- B19 MoRh in Pmma, at 600 K: DFT-r2SCAN (remark: metallic, and in good metals electrons carry most of the heat; the lattice part leaves out scattering by electrons, so may be too high) lattice thermal conductivity 10 W/(m K), isotopically pure lattice thermal conductivity 11 W/(m K), lattice thermal conductivity in 100 nm grains 8.7 W/(m K), lattice thermal diffusivity 3.7 mm²/s, isochoric heat capacity 2.82 MJ/(m³ K), heat capacity weighted anharmonic linewidth percent of frequency 0.95
- YMnTe3 in P21/m, at 300 K: r2SCAN+rVV10 (remark: metallic, and in good metals electrons carry most of the heat; the lattice part leaves out scattering by electrons, so may be too high) lattice thermal conductivity 1.4 W/(m K), isotopically pure lattice thermal conductivity 1.4 W/(m K), lattice thermal conductivity in 100 nm grains 1.1 W/(m K), lattice thermal diffusivity 1.0 mm²/s, isochoric heat capacity 1.43 MJ/(m³ K), heat capacity weighted anharmonic linewidth percent of frequency 2.8
- monoclinic Nb<sub>2</sub>NiSe<sub>2</sub>S<sub>4</sub> in C2/m, at T = 600 K: r2SCAN+rVV10 lattice thermal conductivity 7.7 W/(m K), isotopically pure lattice thermal conductivity 7.8 W/(m K), lattice thermal conductivity in 100 nm grains 5.1 W/(m K), lattice thermal diffusivity 3.8 mm²/s, isochoric heat capacity 2.03 MJ/(m³ K), heat capacity weighted anharmonic linewidth percent of frequency 1.6
- monoclinic Ca<sub>3</sub>IrO<sub>6</sub> in P2<sub>1</sub>/c, at T = 300 K: DFT-r2SCAN lattice thermal conductivity 3.1 W/(m K), isotopically pure lattice thermal conductivity 3.1 W/(m K), lattice thermal conductivity in 100 nm grains 2.4 W/(m K), lattice thermal diffusivity 1.2 mm²/s, isochoric heat capacity 2.57 MJ/(m³ K), heat capacity weighted anharmonic linewidth percent of frequency 3.3
- tetragonal BiGa<sub>2</sub>Se<sub>4</sub> in P4/nnc, at T = 300 K: r2SCAN+rVV10 lattice thermal conductivity 3.1 W/(m K), isotopically pure lattice thermal conductivity 3.1 W/(m K), lattice thermal conductivity in 100 nm grains 1.8 W/(m K), lattice thermal diffusivity 2.1 mm²/s, isochoric heat capacity 1.46 MJ/(m³ K), heat capacity weighted anharmonic linewidth percent of frequency 1.3
- BaIn2O4 in Pnma, at 600 K: DFT-r2SCAN lattice thermal conductivity 3.1 W/(m K), isotopically pure lattice thermal conductivity 3.1 W/(m K), lattice thermal conductivity in 100 nm grains 2.6 W/(m K), lattice thermal diffusivity 1.1 mm²/s, isochoric heat capacity 2.78 MJ/(m³ K), heat capacity weighted anharmonic linewidth percent of frequency 4.9
- tetragonal BaAl<sub>2</sub>Te<sub>4</sub> in P4/nbm, at T = 600 K: r2SCAN+rVV10 lattice thermal conductivity (a) 0.77 W/(m K), lattice thermal conductivity (b) 0.77 W/(m K), lattice thermal conductivity (c) 1.5 W/(m K)
- monoclinic lithium triniobate in Cm, at T = 300 K: DFT-r2SCAN lattice thermal conductivity (a) 2.5 W/(m K), lattice thermal conductivity (b) 5.3 W/(m K), lattice thermal conductivity (c) 2.6 W/(m K)